Computed values

r²SCAN+U gives KNi3SbO6 (C2/m) an E<sub>f</sub> of -1.5 eV/atom. r²SCAN+U predicts that CrO<sub>24</sub>Sr<sub>7</sub>Ta<sub>4</sub>V<sub>4</sub> (Cmm2, orthorhombic) has a shear modulus G of 72 GPa and a Young's modulus E of 189 GPa. r²SCAN gives B<sub>10</sub>MgN<sub>10</sub> (P3m1, trigonal) a density of 3.47 g cm⁻³ and a cohesion energy of 6.45 eV/atom. r²SCAN+rVV10 gives Ba<sub>2</sub>Hf<sub>2</sub>N<sub>6</sub>Pa<sub>2</sub>Sb (I4/mmm, tetragonal) a density of 9.09 g cm⁻³, a cohesion energy of 6.51 eV/atom and a density of states at the Fermi energy of 0.03 per eV per atom. r²SCAN predicts that CoSi<sub>2</sub>TcTh (I-4m2, tetragonal) has a calculated energy band gap of 0.0 eV. HSE gives calcite-type gallium borate (R-3c, rhombohedral) a static ε<sub>r</sub> of 10. r²SCAN+rVV10 predicts that As<sub>2</sub>Br<sub>9</sub>Rb<sub>3</sub> (P-3m1, trigonal) has an E<sub>f</sub> of -1.2 eV/atom. r²SCAN predicts that BiOTi<sub>2</sub> (Cmcm, orthorhombic) has an E<sub>f</sub> of -1.4 eV/atom.